DFT results

| crystal | space group | case | experimental value | method | remark | result |
|---|---|---|---|---|---|---|
| Fe₂CrCSn | P4/mmm | (001) in-plane biaxial strain of +2%, no out-of-plane cell relaxation | - | MACE-MPA-0 (machine-learned potential) | - | strain energy per atom 11.72 meV per atom; average in-plane stress (σ_xx + σ_yy)/2 (tensile > 0) 7.396 GPa |
| TiVB2 | Pmc21 | at 15 GPa | - | r2SCAN | - | N(E) within ~0.2 eV of E_F 0.387 states/eV per atom |
| Fe₅GaSi₂ | I4/mmm | - | - | LDA | - | single-crystal elastic constant C13 189.3 GPa; single-crystal elastic constant C33 430.7 GPa; single-crystal elastic constant C44 173.5 GPa; maximum spin magnetic moment on a single atom 2.154 μ_B; MCA energy (positive for easy-axis anisotropy) -0.005 meV per atom; MAE density (easy axis if positive) -0.078 MJ/m³ |
| Pb₄CdS₃Se₂ | I4/mmm | - | - | MACE-MPA-0 (machine-learned potential) | - | VRH shear modulus G 19.25 GPa; Hill-averaged Young's modulus 48.63 GPa; single-crystal elastic constant C11 63.15 GPa; single-crystal elastic constant C12 33.24 GPa; single-crystal elastic constant C13 9.29 GPa; single-crystal elastic constant C33 78.59 GPa |
| NiAg2Mn2O6 | R3 | at 4 GPa | - | HSE06 | - | volumetric strain -2.965 % |
| Cs₂TlAlCl₆ | Fm3̄m | +1.5% isotropic strain within the (111) plane | - | r2SCAN | - | m_h* (harmonic average over directions) 1.389 m0; strain energy per atom 0.881 meV per atom; average in-plane stress (σ_xx + σ_yy)/2 (tensile > 0) 0.376 GPa |
| HfNbS3Te | P3m1 | - | - | vdW-DF-cx | doubtful | N(E) within ~0.2 eV of E_F 0.552 states/eV per atom |
| Rb₂TeO₂F₄ | I4/m | -0.75% [100] uniaxial strain | - | PBEsol | - | median optical transition energy E_med 11.00 eV; strain energy per atom 0.103 meV per atom; tension-positive uniaxial stress -0.117 GPa |
| CaCrIrGe₂ | I4̄m2 | - | - | LDA | - | atomic volume 17.0 Å^3/atom |
| chalcopyrite CdGeAs₂ | - | - | formation enthalpy -64.8 kJ/mol, or -0.168 eV/atom | AM05 | - | ΔE_f -0.07 eV atom⁻¹ |
| MgSn₅O₆ | P4mm | - | - | r²SCAN+D3(BJ) | - | calculated minimum direct band gap 1.649 eV |
| C₁₁H₂₄Cl₆Tl₂Te₂ | P1̄ | - | - | LDA | - | m_h* (harmonic average over directions) 3.768 m0 |